At the transition-state theory on HSE06-D3(BJ)//r2SCAN+rVV10 level, the reaction [C10H22Si]H* + RuO4 → [C10H22Si]ORuO2(OH)* at a full inhibitor layer of (dimethylamino)dimethyl(octyl)silane (bound by SiMe2(nOct)(NMe2) + H* → SiC10H23* + C2H7N; 2.8 per nm²), less one molecule per cell, on amorphous SiO2 with 4.1 OH/nm² (A = 1.45 nm², P = 10 Pa) (remark: not checked against measurements; its electronic state is in doubt; one patch of a glass that a learned potential made; the reference layer relaxed to a lower form; the slab has a lower form; with estimated vibrations) shows a base-10 logarithm of the per-site net rate in s⁻¹ at 150 °C, assuming no competing reactions of -4.1, a base-10 logarithm of the per-site net rate in s⁻¹ at 250 °C, assuming no competing reactions of -3.1 and a base-10 logarithm of the per-site net rate in s⁻¹ at 350 °C, assuming no competing reactions of -2.4.
At the r2SCAN+rVV10 level, the reaction acetone → acetone* (bound by its C and its O) on amorphous HfO2 with 6.7 OH/nm² (supercell area of 1.19 nm²) (remark: one patch of a glass that a learned potential made) shows a dTS(C–O) of the bond formed in the reaction of 1.78 Å, a dTS(O–Hf) of the bond formed in the reaction of 2.11 Å and a lower limit of the transition-state imaginary frequency of 206 cm⁻¹.
At the optB88-vdW//r2SCAN+rVV10 level, dimethylbis(methylcyclopentadienyl)hafnium adsorbed on a full inhibitor layer of aniline (bound by aniline → C6H6N* + ½ H2; 5.4 per nm²), less one molecule per cell, on bare Cu(111) (1.48 nm² cell) (remark: not checked against measurements) shows a ΔE_ads for the molecularly adsorbed state (negative = stable) of -0.88 eV.
At the transition-state theory on r2SCAN+rVV10 level, tetrakis(ethylmethylamido)hafnium adsorbed on a full inhibitor layer of aniline (bound by aniline → C6H6N* + ½ H2; 2.7 per nm²), less one molecule per cell, on bare W(110) surface (supercell area of 1.48 nm²) (remark: not checked against measurements; with estimated vibrations) shows an Arrhenius activation energy of molecular desorption at 250 °C of 1.12 eV, a log10 of the pre-exponential for desorption of the adsorbed molecule without reaction, in s⁻¹, at 250 °C of 20.4, a log10 of the molecular desorption rate constant in s⁻¹ at 150 °C of 7.1, a log10 of the molecular desorption rate constant in s⁻¹ at 250 °C of 9.7 and a log10 of the molecular desorption rate constant in s⁻¹ at 350 °C of 11.4.
At the r2SCAN+rVV10 level, the reaction Ru(EtCp)(NC4H4) → C11H12NRu* + H* (by C-H scission, on the surface's metal atoms; Ru(EtCp)(NC4H4) = (ethylcyclopentadienyl)(pyrrolyl)ruthenium) at a full inhibitor layer of bis(dimethylamino)dimethylsilane (bound by SiMe2(NMe2)2 → SiC4H12N* + C2H6N*; 1.1 per nm²) on bare TiN(100) (1.78 nm² cell) (remark: not checked against measurements; an unconfirmed saddle) shows a transition-state energy referenced to the reactants at infinite separation of 1.04 eV and a change in transition-state energy on inhibition, inhibited minus uninhibited, most favourable site on each surface of 1.57 eV.
At the r2SCAN+rVV10 level, the reaction Hf(MeCp)2Me(OMe) → C14H19HfO* + H* (by C-H scission; Hf(MeCp)2Me(OMe) = methoxo(methyl)bis(methylcyclopentadienyl)hafnium) on Ru(0001) precovered with one monolayer of H in threefold fcc hollows (supercell area of 1.01 nm²) (remark: not checked against measurements) shows a ΔE, separated reactants → adsorbed products, annealed surface of 0.28 eV.
At the rev-vdW-DF2//r2SCAN+rVV10 level, the reaction N-H* + MoCl5 → N-MoCl4* + HCl at a full inhibitor layer of phenol (bound by phenol → C6H5O* + H*; 1.7 per nm²) on non-crystalline Si3N4 with 4.3 surface NH2 and 4.3 surface NH per square nanometer (supercell area of 1.16 nm²) (remark: not checked against measurements; its edge-sharing tetrahedra may be unusually reactive; one patch of a glass that a learned potential made; the slab has a lower form) shows a transition-state energy referenced to the reactants at infinite separation of -0.44 eV, an Ea from the adsorbed state of 0.96 eV, a change in transition-state energy on inhibition, inhibited minus uninhibited, most favourable site on each surface of 0.40 eV, a ΔEr for forming the adsorbed products from the non-interacting reactants of -0.90 eV and an overall reaction energy, separated reactants to separated products of -0.46 eV.